DFT results

Al3 N2 P1 (Cmc2₁) was studied in HSE06@PBE, where its computed electronic band gap equals 3.5 eV.
a ferroelectric lithium metaniobate(112̄0) slab (R3c) (5.1-Å-thick slab) was studied in PBEsol, where its computed electronic band gap equals 3.6 eV. When bulk LiNbO3 (R3c) is measured, the optical gap is 3.7 eV (single crystal).